First-principles data

We ran r²SCAN+rVV10 on the band of the rock of CH3 bonded to Hf (the higher in wavenumber of 2 such; one mode per cell) at the reacting site after the step O-H* + HfCp2Me2 → O-Hf(C5H5)2Me* + CH4 on α-cristobalite SiO2(101) with 4.9 single silanols per nm² (1.6 nm² cell) (remark: not checked against measurements; the product may have lower forms) and found that its out-of-plane IR intensity per cell is 0.1 km/mol.
We ran PBEsol ΔSCF on r²SCAN+rVV10 geometries on a C atom (in C11H24HfN3; bonded to H, 2 C and Hf; one of 5 alike) of reacted HfCp(NMe2)3 (turned into C11H24HfN3 (with H from the slab, on Hf and O)) on hydroxylated monoclinic HfO2(001), with 7.6 bridging OH per nm² (coverage 0.95 per nm²) (remark: its lab check passed, but had no case like this; other products may be lower) and found that its C 1s BE (vs. E_vac of the adsorbate-free surface, one-point calibration to experiment) is 290.02 eV.